First-principles data

| compound | space group | case | theory | remark | specific surface energy [J/m^2] | expt. |
|---|---|---|---|---|---|---|
| MgZn3O4 | R-3m | (11-20) surface, 7.6 Å film | PBE | - | 1.6 | - |
| (11$\bar{2}$0)-oriented rhombohedral LiNbS$_{3}$ surface | R3c | film 6.3 angstroms in thickness | PBEsol | doubtful: it includes the strain energy of another functional's geometry | 0.4 | - |
| cubic PdSe$_{2}$ (palladium diselenide) | Pa$\bar{3}$ | (0 1 0) face, film 12.5 angstroms in thickness | SevenNet-l3i5 (machine-learned potential) | - | 0.1 | - |
| (11$\bar{2}$0)-oriented alpha-NaFeO2-type potassium bismuth sulfide surface | - | film 6.1 angstroms in thickness | r²SCAN | - | 0.6 | - |
| (10$\bar{1}$0)-oriented rhombohedral Cs$_{2}$ClBr surface | R$\bar{3}$m | film 5.9 angstroms in thickness | PBE | - | 0.1 | - |
| (100) Cs2InAlBr4Cl2 surface | I4/mmm, tetragonal | d_slab = 15.8 Å | PBEsol | doubtful: the cells may differ in a second way, such as a distortion that only some of them made, so their differences needn't come from the stated change | 0.1 | - |
| TiCrSb2 | P-3m1 | (11-20) surface, 8.1 Å film | PET-OMat-S (machine-learned potential) | - | 1.0 | - |
| C40 NbSi2 | P6422 | (0001) surface, 11.0 Å film | PBEsol | - | 2.5 | - |
| (1 1 1)-oriented Cu3Au-type PtCu$_{3}$ surface | - | film 10.8 angstroms in thickness | PET-OMAD-S (machine-learned potential) | - | 1.6 | - |
| (1 0 0)-oriented orthorhombic Nb$_{2}$V$_{2}$CN$_{3}$ surface | Imm2 | film 5.7 angstroms in thickness | r²SCAN | - | 3.0 | - |
| geikielite (MgTiO3) | R-3 | (0001) surface, 9.2 Å film | r2SCAN+rVV10 | - | 1.4 | - |
| (0001)-oriented dhcp cobalt surface | - | film 9.9 angstroms in thickness | PET-OMat-S (machine-learned potential) | - | 2.1 | Co (Fm-3m): mean surface energy 1.95 J/m² (solid-vapour, near melting point) |
| cubic SrF2 | Fm-3m | (111) surface, 10.0 Å film | PBEsol | - | 0.4 | surface energy 0.42 J/m² (single crystal, (111) face, cleavage) |
| (11$\bar{2}$0)-oriented rhombohedral TiTaCN surface | R3m | film 9.2 angstroms in thickness | PBE | doubtful: it includes the strain energy of another functional's geometry | 3.0 | - |
| (1 0 0)-oriented β-gallium(III) oxide surface | C2/m | film 11.9 angstroms in thickness | PBE | doubtful: it includes the strain energy of another functional's geometry | 0.5 | - |
| MgCd2HgSe4 | Cm | (010) surface, 10.7 Å film | AM05 | - | 0.3 | - |